Simulation summary

[r²SCAN+U] K2Fe3(P2O7)2·2H2O in P21/c: formation energy from the elements = -2.10 eV per atom
[DFT-r2SCAN] hexagonal Nb6FeAl2 in #189: formation energy from the elements = -0.14 eV per atom
[DFT-r2SCAN] orthorhombic SrLaAu2 in #38: formation energy from the elements = -0.84 eV per atom
[DFT-r2SCAN] orthorhombic LaPd2Ga in #62: formation energy from the elements = -0.90 eV per atom
[DFT-r2SCAN] rhombohedral LiAc2TaS6 in #148: formation energy from the elements = -1.89 eV per atom
[DFT-r2SCAN] monoclinic MgInSn4 in #14: formation energy from the elements = 0.11 eV per atom
[r²SCAN+rVV10] rhombohedral SrHfSb2 in #166: formation energy from the elements = -0.93 eV per atom
[DFT-r2SCAN] orthorhombic Y2Mg3Cu9 in #21: formation energy from the elements = -0.14 eV per atom
[DFT-r2SCAN] trigonal Ti3TaC2As2 in #156: formation energy from the elements = -0.95 eV per atom
[r²SCAN+rVV10] monoclinic Cs3Er2PuS6 in #12: formation energy from the elements = -2.10 eV per atom
[r²SCAN+rVV10] tetragonal PtTe in #131: formation energy from the elements = -0.25 eV per atom
[r²SCAN+U] NpZr2F11 in Ibam: formation energy from the elements = -4.08 eV per atom
[DFT-r2SCAN] Sc2PtSn in P4/mmm: formation energy from the elements = -0.93 eV per atom
[r²SCAN+rVV10] Sc2SbTe in P4/mmm: formation energy from the elements = -1.25 eV per atom
[DFT-r2SCAN] monoclinic Ca8Ir2Cu in #8: formation energy from the elements = -0.19 eV per atom
[r²SCAN+rVV10] Lu2Te5O13 in P-1: formation energy from the elements = -1.90 eV per atom